DFT results

Task: estimate the DFT-r2SCAN result for an O atom (bonded to 2 In, 1 Ga and 1 Zn; 2.46 Å from the defect) at interstitial H (charge +1; as a hydroxyl; nearest metals Zn at 2.4 Å, In at 2.7 Å, In at 2.8 Å, Zn at 2.9 Å and Ga at 3.2 Å) in amorphous 1:4:1 indium-gallium-zinc oxide (remark: such values missed their lab check; a learned potential made the glass).
Answer: C_Q(¹⁷O) -2.76 MHz and η (EFG) 0.47

Task: estimate the ωB97M-V/SMD//B3LYP-D4 result for the first intermediate in the aqueous cleavage of the B-N bond of B(NH2)(OH)-NHB(NH2)2 (a cluster model of boron nitride) by water (helped by H3PO4) (3 further explicit waters, etchant at 1 mol/L, associative path; at this point: adduct).
Answer: B-N WBO (bond to leaving group) 0.83, q_IAO(central B) 0.84 e and q_IAO(leaving N) -0.84 e